Crystal & Symmetry & Case & measured & Method & Result \\
\hline
Hf2Si4C5 & R-3m & - & - & rVV10 & atomic volume 12.0 Å^3/atom \\
cubic BaTiO3 & - & - & BaTiO3 (P4mm): electron mass 6.5 m_e & WC & electron effective mass m* 0.54 m_0 \\
Ga2Al2GeO8 & Cm & +0.8% biaxial strain in the (001) plane & - & DFT-PBE & strain energy 1.251 meV per atom; mean in-plane normal stress in the tension-positive convention 2.618 GPa \\
Y6PbSn & P4/mmm & - & - & DFT-r2SCAN & atomic volume 28.7 Å^3/atom \\
BAl3As4 & Pm & - & - & DFT-PBE & atomic volume 21.0 Å^3/atom \\
NaSb2NbO6 & P4mm & - & - & optB86b-vdW & theoretical band gap 0.65 eV \\
LiNbO3-type LiTaO3 & - & - & electronic permittivity 4.497 (single crystal, in the basal plane, 300 K, polarized infrared reflectivity), refractive index 2.176 (single crystal, n0), size of the birefringence 0.006 (single crystal, at 589 nm) & DFT-PBE & average high-frequency dielectric constant 5.003; orientationally averaged refractive index in the long-wavelength limit 2.237; refractive index difference ne − no 0.030 \\
ScInYGaN4 & P2/m & - & - & DFT-PBEsol & incompressibility 174 GPa \\
ScAlN2 & P4/mmm & - & - & PET-OMat-S (machine-learned potential) & frequency of the lowest Γ-point optical mode (negative values denote imaginary frequencies) 148.5 cm⁻¹ \\
In2GaAlN4 & I-42m & - & - & DFT-PBE & electron effective mass m* 0.10 m_0 \\
Y6ZnInC2 & P4/mmm & - & - & DFT-PBEsol & DOS within ~0.2 eV of EF 0.867 states/eV per atom \\
cubic perovskite SrHfO3 & - & - & - & DFT (LDA) & atomic volume 13.5 Å^3/atom \\